Relaxed structures from a DFT study of Pt at the coincidence interface of Cu(111) with Al-terminated α-Al2O3(0001)

They can include metastable forms and reference structures, such as a clean host or a free molecule. Learned potentials proposed many of the starting structures, and made any amorphous part.

A periodic cell (Al32Cu94O48Pt), relaxed in r2SCAN with the first 29 atoms held:
175
Lattice="8.8491 2.1896 0 -6.3208 6.5688 0 0 0 25.072" pbc="T T T"
O 0.329 1.472 20.946
O -5.209 5.547 20.946
O 1.09 8.306 20.946
O -2.054 2.278 20.986
O 4.766 2.576 20.965
O 2.378 3.343 20.965
O -0.176 3.919 20.971
O -2.837 4.761 20.971
O 4.236 5.027 20.965
O 1.584 5.838 20.986
O -0.777 6.645 20.971
O -3.319 7.209 20.986
Al 1.89 1.812 21.514
Al 6.335 2.918 21.514
Al -1.263 5.108 21.515
Al 3.155 6.215 21.514
Cu -2.489 2.88 23.58
Cu 0.013 2.957 23.582
Cu -3.765 5.079 23.582
Cu 1.279 5.161 23.58
Cu -2.58 7.284 23.58
Cu -0.038 7.289 23.582
Cu 2.517 2.939 23.73
Cu 5.046 2.898 23.73
Cu 3.817 5.109 23.73
Cu 1.235 0.764 23.788
Cu 7.571 2.875 23.788
Cu 2.574 7.307 23.788
Cu -1.263 5.108 23.91
Cu -1.231 2.226 0.642
Cu -3.758 6.556 0.645
Cu 1.253 6.578 0.647
Cu 0.017 0.01 0.728
Cu 1.266 2.217 0.685
Cu 3.794 2.195 0.66
Cu 6.331 2.177 0.687
Cu -2.541 4.353 0.687
Cu 0.065 4.383 0.681
Cu 2.549 4.406 0.658
Cu 5.089 4.379 0.656
Cu -1.262 6.623 0.68
Cu 3.836 6.587 0.683
Cu 0.033 1.484 2.739
Cu 2.555 1.471 2.713
Cu 5.081 1.487 2.739
Cu -1.229 3.672 2.719
Cu 1.309 3.67 2.737
Cu 3.825 3.669 2.716
Cu 6.362 3.666 2.712
Cu 5.082 5.846 2.74
Cu -5.019 5.854 2.739
Cu -2.494 5.852 2.719
Cu 0.026 5.857 2.718
Cu 2.558 5.865 2.712
Cu 1.29 8.043 2.74
Cu 1.312 0.759 4.795
Cu -2.479 2.945 4.782
Cu 0.042 2.952 4.782
Cu 2.576 2.95 4.785
Cu 5.1 2.951 4.785
Cu 7.631 2.951 4.794
Cu -3.747 5.14 4.787
Cu -1.221 5.139 4.788
Cu 1.31 5.145 4.783
Cu 3.834 5.138 4.789
Cu -2.49 7.326 4.783
Cu 0.044 7.324 4.785
Cu 2.571 7.328 4.797
Cu 1.317 2.235 6.839
Cu 3.835 2.229 6.846
Cu 6.38 2.225 6.837
Cu -2.476 4.419 6.839
Cu 0.053 4.418 6.835
Cu 2.59 4.433 6.849
Cu 5.119 4.407 6.844
Cu -1.206 6.611 6.841
Cu 0.063 0.044 6.854
Cu -1.207 2.231 6.864
Cu -3.737 6.608 6.867
Cu 1.323 6.608 6.866
Cu 3.849 6.612 6.851
Cu 0.081 1.504 8.919
Cu 2.564 1.507 8.93
Cu 5.102 1.526 8.869
Cu -1.22 3.714 8.907
Cu 1.347 3.724 8.87
Cu 3.855 3.701 8.895
Cu 6.41 3.679 8.933
Cu 5.129 5.843 8.873
Cu -4.997 5.883 8.931
Cu -2.432 5.894 8.899
Cu 0.076 5.858 8.898
Cu 1.362 8.094 8.899
Cu 2.608 5.91 8.967
Cu 0.129 3.038 10.841
Cu -3.67 5.053 10.818
Cu 0.067 7.403 10.794
Cu 2.56 3.014 10.947
Cu 5.152 2.999 10.964
Cu 3.911 5.165 10.998
Cu 1.291 0.771 11.102
Cu -2.426 2.954 11.06
Cu 7.697 2.971 11.059
Cu -1.133 5.156 11.082
Cu 1.37 5.177 11.07
Cu 2.611 7.379 11.132
Pt -2.452 7.366 11.18
Cu -0.796 2.454 12.851
Cu 3.8 3.627 12.861
Cu -3.879 5.982 12.877
Cu 0.803 6.792 12.851
Al 1.256 4.345 13.643
Al 5.666 5.475 13.638
Al -1.905 7.636 13.635
Al 2.513 8.747 13.648
O 0.75 2.837 14.306
O 5.19 3.962 14.34
O -4.246 4.472 14.302
O 2.802 4.693 14.346
O -0.336 7.971 14.302
O -1.078 1.155 14.362
O 3.364 2.259 14.359
O -1.633 3.604 14.352
O 0.199 5.527 14.351
O -2.402 6.148 14.381
O -4.805 6.896 14.394
O 2.04 7.245 14.375
Al 1.886 1.829 15.298
Al 6.299 2.891 15.284
Al -1.276 5.098 15.298
Al 3.162 6.19 15.295
Al -0.647 2.542 15.63
Al 3.784 3.636 15.63
Al -3.796 5.837 15.642
Al 0.623 6.921 15.627
O 0.511 1.484 16.549
O 7.293 1.887 16.543
O 4.937 2.567 16.542
O 2.279 3.183 16.544
O -0.29 4.077 16.544
O 6.7 4.267 16.544
O 4.141 5.173 16.539
O 1.781 5.854 16.547
O -0.876 6.46 16.549
O 2.869 0.802 16.559
O -2.648 4.758 16.553
O 3.552 7.551 16.55
Al 1.257 4.374 17.462
Al 5.684 5.463 17.463
Al -1.902 7.655 17.464
Al 2.522 8.752 17.453
Al 1.893 1.821 17.907
Al 6.316 2.913 17.901
Al -1.269 5.102 17.908
Al 3.157 6.198 17.905
O -0.98 1.034 18.757
O 3.447 2.128 18.768
O 0.85 3.014 18.761
O -1.779 3.605 18.768
O 5.276 4.106 18.766
O -4.137 4.315 18.761
O 2.646 4.701 18.766
O 0.285 5.409 18.768
O -2.307 6.297 18.769
O -4.936 6.89 18.759
O 2.113 7.389 18.758
O -0.514 7.983 18.759
Al -0.636 2.552 19.8
Al 3.792 3.647 19.81
Al -3.792 5.839 19.8
Al 0.633 6.929 19.8
Al 4.431 1.099 20.039
Al 1.265 4.369 20.038
Al 5.681 5.475 20.038
Al 2.528 8.757 20.022

A periodic cell (Al32Cu94O48Pt), relaxed in r2SCAN with the first 29 atoms held:
175
Lattice="8.8491 2.1896 0 -6.3208 6.5688 0 0 0 25.072" pbc="T T T"
O 0.329 1.472 20.946
O -5.209 5.547 20.946
O 1.09 8.306 20.946
O -2.054 2.278 20.986
O 4.766 2.576 20.965
O 2.378 3.343 20.965
O -0.176 3.919 20.971
O -2.837 4.761 20.971
O 4.236 5.027 20.965
O 1.584 5.838 20.986
O -0.777 6.645 20.971
O -3.319 7.209 20.986
Al 1.89 1.812 21.514
Al 6.335 2.918 21.514
Al -1.263 5.108 21.515
Al 3.155 6.215 21.514
Cu -2.489 2.88 23.58
Cu 0.013 2.957 23.582
Cu -3.765 5.079 23.582
Cu 1.279 5.161 23.58
Cu -2.58 7.284 23.58
Cu -0.038 7.289 23.582
Cu 2.517 2.939 23.73
Cu 5.046 2.898 23.73
Cu 3.817 5.109 23.73
Cu 1.235 0.764 23.788
Cu 7.571 2.875 23.788
Cu 2.574 7.307 23.788
Cu -1.263 5.108 23.91
Cu -1.285 2.213 0.646
Cu -3.81 6.54 0.648
Cu 1.202 6.566 0.64
Cu 1.214 2.206 0.683
Cu 3.745 2.181 0.658
Cu 6.283 2.165 0.684
Cu 8.819 2.187 0.728
Cu -2.59 4.341 0.677
Cu 0.015 4.367 0.689
Cu 2.498 4.395 0.655
Cu 5.037 4.364 0.662
Cu -1.316 6.612 0.682
Cu 3.784 6.571 0.689
Cu 2.457 1.445 2.713
Cu -0.066 1.458 2.74
Cu 4.982 1.464 2.738
Cu -1.326 3.647 2.72
Cu 1.212 3.643 2.74
Cu 3.725 3.643 2.717
Cu 6.264 3.64 2.715
Cu -5.117 5.828 2.743
Cu -2.591 5.826 2.72
Cu -0.073 5.833 2.717
Cu 2.459 5.84 2.711
Cu 4.987 5.821 2.739
Cu 1.193 8.018 2.737
Cu 1.167 0.72 4.8
Cu -2.622 2.909 4.784
Cu -0.099 2.912 4.786
Cu 2.43 2.909 4.788
Cu 4.955 2.916 4.785
Cu 7.486 2.913 4.796
Cu -3.889 5.104 4.788
Cu -1.363 5.1 4.792
Cu 1.165 5.109 4.78
Cu 3.691 5.102 4.785
Cu -2.633 7.288 4.786
Cu -0.102 7.287 4.784
Cu 2.425 7.292 4.795
Cu 3.648 2.178 6.847
Cu 6.185 2.178 6.836
Cu -2.667 4.374 6.841
Cu -0.129 4.364 6.838
Cu 2.403 4.38 6.837
Cu 4.929 4.364 6.845
Cu -1.396 6.555 6.847
Cu 3.661 6.568 6.842
Cu -1.394 2.18 6.863
Cu 1.132 2.175 6.854
Cu 8.712 2.179 6.862
Cu -3.925 6.562 6.877
Cu 1.126 6.557 6.864
Cu -0.163 1.435 8.918
Cu 4.87 1.445 8.872
Cu 3.625 3.629 8.891
Cu 6.166 3.627 8.926
Cu -1.465 3.658 8.89
Cu 1.14 3.656 8.869
Cu -5.234 5.827 8.92
Cu -2.671 5.839 8.921
Cu -0.166 5.782 8.922
Cu 2.372 5.837 8.921
Cu 4.896 5.797 8.88
Cu 1.082 8.016 8.908
Cu 2.352 1.45 8.969
Cu -0.139 3.013 10.782
Cu -3.987 5.003 10.849
Cu 4.861 2.867 10.928
Cu 3.626 5.082 10.949
Cu -0.282 7.28 10.863
Cu 7.336 2.885 11.04
Cu 2.329 2.952 11.041
Cu 2.293 7.251 10.998
Cu -2.705 2.885 11.094
Cu -1.492 5.095 11.089
Cu 1.082 5.11 11.07
Cu -2.717 7.306 11.069
Pt 1 0.693 11.25
Cu -0.844 2.374 12.823
Cu 0.776 6.818 12.85
Cu 3.785 3.665 12.865
Cu -3.701 6.024 12.888
Al 4.464 1.107 13.641
Al -6.25 6.583 13.627
Al -3.154 3.291 13.656
Al 1.273 4.344 13.651
O 0.78 2.838 14.32
O -1.594 3.608 14.342
O 5.215 3.965 14.346
O -4.205 4.483 14.316
O 2.826 4.704 14.346
O 2.078 7.26 14.33
O -0.3 7.986 14.306
O -1.036 1.144 14.371
O 3.391 2.269 14.351
O 0.233 5.537 14.363
O -2.343 6.168 14.36
O -4.741 6.892 14.421
Al 1.916 1.835 15.305
Al 6.335 2.905 15.291
Al -1.241 5.099 15.3
Al 3.187 6.207 15.283
Al -0.613 2.545 15.622
Al 3.812 3.649 15.634
Al 0.654 6.929 15.623
Al -3.773 5.844 15.65
O 7.316 1.89 16.543
O 4.962 2.572 16.542
O 2.307 3.19 16.547
O -0.267 4.08 16.546
O 6.727 4.276 16.543
O -2.622 4.765 16.547
O 4.162 5.184 16.538
O 1.805 5.861 16.54
O -0.852 6.467 16.545
O 2.898 0.808 16.564
O 0.537 1.49 16.556
O 3.57 7.558 16.551
Al -3.145 3.279 17.462
Al 1.277 4.38 17.461
Al -6.308 6.568 17.455
Al -1.879 7.66 17.466
Al 1.908 1.824 17.911
Al 6.33 2.918 17.903
Al -1.253 5.107 17.909
Al 3.172 6.203 17.902
O -0.969 1.038 18.758
O 3.46 2.131 18.771
O 0.862 3.018 18.762
O -1.769 3.61 18.768
O 5.287 4.11 18.765
O -4.124 4.32 18.759
O 2.657 4.706 18.765
O 0.298 5.413 18.766
O -2.294 6.299 18.77
O -4.925 6.893 18.762
O 2.124 7.391 18.758
O -0.503 7.988 18.761
Al -0.63 2.553 19.8
Al 3.796 3.649 19.809
Al -3.787 5.84 19.801
Al 0.639 6.93 19.8
Al 4.434 1.1 20.04
Al 1.269 4.37 20.038
Al 5.683 5.476 20.038
Al -6.318 6.568 20.023

A periodic cell (Al32Cu94O48Pt), relaxed in r2SCAN with the first 29 atoms held:
175
Lattice="8.8491 2.1896 0 -6.3208 6.5688 0 0 0 25.072" pbc="T T T"
O 0.329 1.472 20.946
O -5.209 5.547 20.946
O 1.09 8.306 20.946
O -2.054 2.278 20.986
O 4.766 2.576 20.965
O 2.378 3.343 20.965
O -0.176 3.919 20.971
O -2.837 4.761 20.971
O 4.236 5.027 20.965
O 1.584 5.838 20.986
O -0.777 6.645 20.971
O -3.319 7.209 20.986
Al 1.89 1.812 21.514
Al 6.335 2.918 21.514
Al -1.263 5.108 21.515
Al 3.155 6.215 21.514
Cu -2.489 2.88 23.58
Cu 0.013 2.957 23.582
Cu -3.765 5.079 23.582
Cu 1.279 5.161 23.58
Cu -2.58 7.284 23.58
Cu -0.038 7.289 23.582
Cu 2.517 2.939 23.73
Cu 5.046 2.898 23.73
Cu 3.817 5.109 23.73
Cu 1.235 0.764 23.788
Cu 7.571 2.875 23.788
Cu 2.574 7.307 23.788
Cu -1.263 5.108 23.91
Cu -1.26 2.216 0.643
Cu -3.785 6.544 0.644
Cu 1.228 6.568 0.645
Cu 1.239 2.209 0.682
Cu 3.769 2.183 0.657
Cu 6.307 2.166 0.683
Cu 8.841 2.19 0.727
Cu -2.567 4.343 0.679
Cu 0.039 4.372 0.684
Cu 2.523 4.397 0.657
Cu 5.062 4.367 0.658
Cu -1.289 6.613 0.682
Cu 3.808 6.574 0.685
Cu -0.02 1.465 2.735
Cu 2.503 1.451 2.709
Cu 5.032 1.468 2.737
Cu 3.774 3.647 2.713
Cu 6.312 3.645 2.712
Cu -1.28 3.655 2.716
Cu 1.259 3.65 2.737
Cu -5.071 5.834 2.738
Cu -2.545 5.831 2.714
Cu -0.025 5.838 2.72
Cu 2.507 5.846 2.713
Cu 5.032 5.825 2.735
Cu 1.24 8.024 2.74
Cu 1.233 0.73 4.79
Cu -2.554 2.916 4.777
Cu -0.034 2.926 4.779
Cu 2.501 2.921 4.781
Cu 5.027 2.922 4.785
Cu 7.557 2.924 4.795
Cu -3.822 5.108 4.781
Cu -1.297 5.111 4.787
Cu 1.234 5.118 4.784
Cu 3.761 5.106 4.784
Cu -2.563 7.295 4.775
Cu -0.029 7.297 4.787
Cu 2.496 7.298 4.799
Cu 1.202 2.204 6.822
Cu 3.751 2.195 6.829
Cu 6.288 2.191 6.841
Cu -2.573 4.38 6.835
Cu -0.046 4.387 6.836
Cu 2.492 4.397 6.843
Cu 5.023 4.372 6.844
Cu -3.836 6.553 6.842
Cu -1.299 6.572 6.837
Cu 3.75 6.566 6.843
Cu -1.311 2.195 6.862
Cu 8.803 2.188 6.858
Cu 1.222 6.571 6.878
Cu -0.098 1.445 8.925
Cu 5.014 1.471 8.874
Cu -1.344 3.668 8.906
Cu 1.226 3.713 8.876
Cu 3.757 3.679 8.903
Cu -5.147 5.803 8.927
Cu -2.533 5.827 8.91
Cu -0.05 5.811 8.919
Cu 5.015 5.806 8.879
Cu 1.208 8.035 8.934
Pt 2.443 1.457 8.991
Cu 6.284 3.638 8.953
Cu 2.487 5.863 8.959
Cu 0.01 2.996 10.816
Cu -3.819 5.028 10.828
Cu -0.141 7.321 10.85
Cu 5.003 2.898 10.966
Cu 2.454 2.997 11.043
Cu 3.781 5.124 10.989
Cu -2.558 2.9 11.088
Cu 7.554 2.907 11.099
Cu -1.323 5.112 11.097
Cu 1.222 5.144 11.079
Cu -2.585 7.312 11.133
Cu 2.476 7.328 11.091
Cu 1.166 0.708 11.168
Cu -0.819 2.431 12.849
Cu 3.811 3.655 12.882
Cu -3.785 6.031 12.867
Cu 0.809 6.824 12.857
Al 1.271 4.348 13.641
Al -6.308 6.565 13.638
Al -1.869 7.66 13.642
Al -3.169 3.297 13.651
O 0.765 2.841 14.31
O -4.226 4.483 14.314
O -0.313 7.984 14.314
O -1.056 1.154 14.374
O 3.381 2.265 14.352
O -1.615 3.61 14.355
O 5.206 3.971 14.355
O 2.815 4.7 14.357
O 0.219 5.535 14.354
O -2.371 6.163 14.367
O -4.775 6.901 14.382
O 2.06 7.253 14.368
Al 1.9 1.834 15.296
Al 6.319 2.903 15.296
Al -1.256 5.103 15.299
Al 3.178 6.199 15.296
Al -0.63 2.548 15.63
Al 3.798 3.646 15.638
Al -3.784 5.841 15.638
Al 0.641 6.926 15.631
O 0.526 1.486 16.549
O 7.304 1.89 16.548
O 4.949 2.572 16.546
O 2.292 3.186 16.545
O -0.277 4.081 16.546
O 6.716 4.274 16.549
O -2.634 4.765 16.549
O 4.152 5.18 16.546
O -0.863 6.466 16.548
O 2.883 0.806 16.554
O 1.795 5.859 16.55
O 3.564 7.559 16.55
Al -3.154 3.28 17.465
Al 1.268 4.378 17.464
Al -6.317 6.566 17.455
Al -1.891 7.659 17.465
Al 1.9 1.823 17.907
Al 6.324 2.917 17.907
Al -1.26 5.106 17.909
Al 3.165 6.201 17.907
O -0.973 1.037 18.758
O 3.453 2.13 18.768
O 0.856 3.016 18.761
O -1.773 3.609 18.769
O 5.282 4.109 18.768
O -4.13 4.319 18.761
O 2.652 4.703 18.767
O 0.292 5.412 18.768
O -2.301 6.299 18.769
O -4.93 6.893 18.759
O 2.119 7.391 18.759
O -0.509 7.986 18.761
Al -0.633 2.553 19.801
Al 3.794 3.648 19.81
Al -3.789 5.84 19.801
Al 0.636 6.93 19.801
Al 4.433 1.099 20.039
Al 1.267 4.369 20.039
Al 5.682 5.476 20.039
Al -6.319 6.568 20.024

A periodic cell (Al32Cu94O48Pt), relaxed in r2SCAN with the first 29 atoms held:
175
Lattice="8.8491 2.1896 0 -6.3208 6.5688 0 0 0 25.072" pbc="T T T"
O 0.329 1.472 20.946
O -5.209 5.547 20.946
O 1.09 8.306 20.946
O -2.054 2.278 20.986
O 4.766 2.576 20.965
O 2.378 3.343 20.965
O -0.176 3.919 20.971
O -2.837 4.761 20.971
O 4.236 5.027 20.965
O 1.584 5.838 20.986
O -0.777 6.645 20.971
O -3.319 7.209 20.986
Al 1.89 1.812 21.514
Al 6.335 2.918 21.514
Al -1.263 5.108 21.515
Al 3.155 6.215 21.514
Cu -2.489 2.88 23.58
Cu 0.013 2.957 23.582
Cu -3.765 5.079 23.582
Cu 1.279 5.161 23.58
Cu -2.58 7.284 23.58
Cu -0.038 7.289 23.582
Cu 2.517 2.939 23.73
Cu 5.046 2.898 23.73
Cu 3.817 5.109 23.73
Cu 1.235 0.764 23.788
Cu 7.571 2.875 23.788
Cu 2.574 7.307 23.788
Cu -1.263 5.108 23.91
Cu -1.271 2.223 0.644
Cu -3.797 6.552 0.647
Cu 1.216 6.575 0.642
Cu 1.227 2.215 0.682
Cu 3.758 2.191 0.659
Cu 6.295 2.174 0.684
Cu 8.831 2.196 0.727
Cu -2.578 4.351 0.679
Cu 0.028 4.378 0.687
Cu 2.511 4.404 0.656
Cu 5.05 4.374 0.66
Cu -1.302 6.62 0.679
Cu 3.798 6.581 0.687
Cu -0.041 1.477 2.737
Cu 2.482 1.465 2.712
Cu 5.009 1.481 2.737
Cu -1.301 3.666 2.719
Cu 1.237 3.662 2.738
Cu 3.751 3.661 2.716
Cu 6.29 3.658 2.712
Cu -5.092 5.847 2.74
Cu -2.567 5.845 2.717
Cu 5.012 5.838 2.738
Cu -0.048 5.851 2.717
Cu 2.485 5.859 2.711
Cu 1.219 8.037 2.737
Cu 1.202 0.749 4.794
Cu -2.586 2.934 4.783
Cu -0.063 2.941 4.782
Cu 2.469 2.939 4.788
Cu 4.993 2.942 4.784
Cu 7.522 2.94 4.795
Cu -3.853 5.13 4.783
Cu -1.327 5.129 4.787
Cu 1.204 5.136 4.78
Cu 3.729 5.127 4.786
Cu -2.597 7.316 4.78
Cu -0.062 7.315 4.784
Cu 2.463 7.319 4.797
Cu 1.179 2.216 6.845
Cu 3.697 2.215 6.846
Cu 6.238 2.212 6.84
Cu -2.62 4.408 6.83
Cu -0.084 4.405 6.831
Cu 2.451 4.419 6.847
Cu 4.978 4.392 6.849
Cu -1.346 6.598 6.835
Cu 3.71 6.6 6.841
Cu -1.346 2.217 6.863
Cu 8.763 2.219 6.859
Cu -3.88 6.599 6.864
Cu 1.181 6.595 6.87
Cu -0.09 1.478 8.922
Cu 2.405 1.476 8.947
Cu 4.935 1.497 8.869
Cu -1.41 3.705 8.882
Cu 1.169 3.707 8.859
Cu 3.692 3.679 8.896
Cu 6.246 3.668 8.938
Cu -0.109 5.844 8.905
Cu 4.955 5.834 8.87
Cu -5.177 5.876 8.916
Cu -2.609 5.891 8.893
Cu 2.438 5.898 8.944
Cu 1.163 8.07 8.924
Cu -0.126 3.046 10.799
Cu -3.892 5.069 10.803
Cu -0.192 7.351 10.849
Cu 4.982 2.924 10.933
Cu 1.123 5.221 11.046
Cu 3.732 5.178 10.987
Cu -2.623 2.933 11.093
Cu 7.506 2.936 11.07
Pt 2.365 3.011 11.082
Cu -1.422 5.166 11.068
Cu -2.65 7.334 11.073
Cu 2.421 7.367 11.067
Cu 1.123 0.735 11.155
Cu -0.843 2.395 12.844
Cu 3.906 3.671 12.902
Cu -3.763 6.045 12.851
Cu 0.794 6.843 12.855
Al 1.298 4.318 13.618
Al -6.3 6.557 13.64
Al -3.157 3.308 13.654
Al -1.869 7.664 13.65
O 0.77 2.834 14.32
O -4.221 4.485 14.315
O 0.238 5.52 14.331
O -0.309 7.982 14.311
O -1.048 1.145 14.375
O 3.394 2.264 14.37
O -1.602 3.605 14.353
O 5.222 3.977 14.361
O 2.826 4.697 14.356
O -2.36 6.156 14.352
O -4.764 6.899 14.374
O 2.065 7.247 14.365
Al 1.905 1.83 15.298
Al 6.328 2.898 15.303
Al -1.239 5.099 15.288
Al 3.184 6.194 15.294
Al -0.619 2.546 15.629
Al 3.8 3.643 15.646
Al -3.777 5.835 15.634
Al 0.652 6.919 15.625
O 7.309 1.884 16.547
O 4.957 2.571 16.548
O -0.27 4.081 16.545
O 6.724 4.271 16.549
O -2.626 4.762 16.543
O 4.159 5.178 16.547
O 1.8 5.855 16.549
O -0.856 6.464 16.537
O 3.568 7.557 16.547
O 2.889 0.8 16.552
O 0.531 1.481 16.55
O 2.297 3.182 16.552
Al -3.147 3.279 17.464
Al 1.272 4.376 17.465
Al -6.312 6.562 17.456
Al -1.887 7.655 17.463
Al 1.903 1.821 17.908
Al 6.327 2.915 17.909
Al -1.256 5.104 17.904
Al 3.169 6.199 17.907
O -0.97 1.036 18.758
O 3.457 2.127 18.768
O 0.858 3.015 18.762
O -1.771 3.608 18.767
O 5.285 4.108 18.768
O -4.126 4.319 18.76
O 2.655 4.703 18.768
O 0.294 5.411 18.766
O -2.297 6.297 18.766
O -4.927 6.891 18.76
O 2.123 7.389 18.759
O -0.506 7.983 18.76
Al -0.632 2.553 19.801
Al 3.795 3.647 19.811
Al -3.787 5.839 19.801
Al 0.637 6.929 19.801
Al 4.434 1.099 20.039
Al 1.268 4.369 20.04
Al 5.683 5.476 20.039
Al -6.319 6.567 20.024

A periodic cell (Al32Cu94O48Pt), relaxed in r2SCAN with the first 29 atoms held:
175
Lattice="8.8491 2.1896 0 -6.3208 6.5688 0 0 0 25.072" pbc="T T T"
O 0.329 1.472 20.946
O -5.209 5.547 20.946
O 1.09 8.306 20.946
O -2.054 2.278 20.986
O 4.766 2.576 20.965
O 2.378 3.343 20.965
O -0.176 3.919 20.971
O -2.837 4.761 20.971
O 4.236 5.027 20.965
O 1.584 5.838 20.986
O -0.777 6.645 20.971
O -3.319 7.209 20.986
Al 1.89 1.812 21.514
Al 6.335 2.918 21.514
Al -1.263 5.108 21.515
Al 3.155 6.215 21.514
Cu -2.489 2.88 23.58
Cu 0.013 2.957 23.582
Cu -3.765 5.079 23.582
Cu 1.279 5.161 23.58
Cu -2.58 7.284 23.58
Cu -0.038 7.289 23.582
Cu 2.517 2.939 23.73
Cu 5.046 2.898 23.73
Cu 3.817 5.109 23.73
Cu 1.235 0.764 23.788
Cu 7.571 2.875 23.788
Cu 2.574 7.307 23.788
Cu -1.263 5.108 23.91
Cu -1.249 2.212 0.646
Cu -3.776 6.54 0.646
Cu 1.237 6.564 0.646
Cu 1.249 2.204 0.686
Cu 3.778 2.179 0.658
Cu 6.315 2.162 0.686
Cu -2.557 4.339 0.684
Cu 0.047 4.368 0.684
Cu 2.532 4.392 0.659
Cu 5.071 4.365 0.659
Cu -1.28 6.609 0.685
Cu 3.817 6.571 0.686
Cu 2.529 8.755 0.729
Cu 2.522 1.443 2.714
Cu -0.001 1.457 2.743
Cu 5.048 1.461 2.741
Cu -1.261 3.646 2.721
Cu 1.276 3.641 2.741
Cu 3.791 3.64 2.716
Cu 6.328 3.638 2.713
Cu -5.053 5.826 2.742
Cu -2.526 5.823 2.721
Cu -0.008 5.83 2.722
Cu 2.525 5.838 2.714
Cu 5.05 5.818 2.741
Cu 1.258 8.017 2.741
Cu 1.263 0.717 4.799
Cu -2.527 2.906 4.784
Cu -0.007 2.912 4.789
Cu 2.527 2.908 4.788
Cu 5.051 2.912 4.788
Cu 7.581 2.913 4.799
Cu -3.793 5.099 4.789
Cu -1.268 5.098 4.795
Cu 1.259 5.105 4.785
Cu 3.786 5.096 4.787
Cu -2.538 7.285 4.785
Cu -0.006 7.285 4.789
Cu 2.52 7.287 4.799
Cu 1.254 2.177 6.842
Cu 3.771 2.174 6.846
Cu 6.313 2.174 6.842
Cu -2.537 4.367 6.848
Cu -0.008 4.364 6.848
Cu 2.526 4.379 6.846
Cu 5.058 4.355 6.846
Cu -1.271 6.556 6.848
Cu 3.786 6.556 6.841
Cu -1.273 2.18 6.877
Cu -3.797 6.554 6.876
Cu 1.253 6.553 6.875
Cu 2.521 8.744 6.854
Cu 0.004 1.425 8.909
Cu 5.012 1.458 8.869
Cu -1.297 3.639 8.919
Cu 3.784 3.63 8.89
Cu 1.29 3.653 8.869
Cu -5.084 5.815 8.911
Cu -2.517 5.836 8.921
Cu -0.005 5.794 8.919
Cu 5.05 5.782 8.868
Cu 1.26 8.028 8.912
Cu 2.495 1.438 8.955
Cu 6.328 3.612 8.956
Cu 2.526 5.845 8.951
Cu 0.087 2.917 10.814
Cu -3.831 4.999 10.823
Cu -0.073 7.345 10.819
Cu 2.517 2.916 10.969
Cu 5.037 2.885 10.966
Cu 3.799 5.088 10.959
Cu 1.24 0.679 11.09
Cu -2.556 2.853 11.085
Cu 7.614 2.9 11.094
Cu 1.302 5.098 11.088
Cu -2.564 7.314 11.082
Cu 2.503 7.311 11.087
Pt -1.274 5.083 11.19
Cu -0.838 2.486 12.849
Cu 3.791 3.646 12.862
Cu -3.749 6.038 12.851
Cu 0.795 6.793 12.85
Al -6.319 6.567 13.627
Al -3.171 3.299 13.653
Al 1.256 4.36 13.653
Al -1.876 7.663 13.651
O 3.372 2.269 14.345
O 0.756 2.847 14.303
O 5.198 3.971 14.345
O -4.231 4.488 14.303
O 2.811 4.702 14.346
O -0.316 7.987 14.303
O -1.063 1.163 14.356
O -1.628 3.613 14.379
O 0.213 5.54 14.378
O -2.375 6.17 14.378
O -4.779 6.906 14.357
O 2.053 7.254 14.358
Al 1.891 1.835 15.287
Al 6.315 2.907 15.287
Al -1.263 5.108 15.312
Al 3.174 6.202 15.288
Al -0.636 2.551 15.631
Al 3.793 3.648 15.632
Al -3.79 5.843 15.632
Al 0.637 6.929 15.631
O 2.877 0.809 16.548
O 0.521 1.486 16.541
O 7.302 1.895 16.541
O 4.945 2.572 16.539
O 2.286 3.189 16.539
O 6.71 4.274 16.548
O 4.15 5.183 16.539
O 1.793 5.862 16.548
O 3.558 7.563 16.541
O -0.282 4.082 16.554
O -2.642 4.771 16.554
O -0.866 6.47 16.554
Al -3.158 3.282 17.464
Al 1.265 4.38 17.464
Al -6.32 6.568 17.453
Al -1.897 7.662 17.464
Al 1.898 1.825 17.903
Al 6.321 2.918 17.903
Al -1.263 5.108 17.915
Al 3.162 6.202 17.904
O -0.975 1.038 18.756
O 3.451 2.131 18.765
O 0.854 3.017 18.76
O -1.776 3.61 18.77
O 5.279 4.11 18.765
O -4.133 4.32 18.76
O 2.651 4.704 18.765
O 0.291 5.413 18.77
O -2.304 6.302 18.77
O -4.932 6.894 18.756
O 2.118 7.393 18.756
O -0.511 7.988 18.76
Al -0.634 2.553 19.801
Al 3.793 3.648 19.81
Al -3.791 5.84 19.801
Al 0.635 6.931 19.802
Al 4.432 1.1 20.04
Al 1.267 4.369 20.04
Al 5.681 5.476 20.04
Al -6.32 6.568 20.023
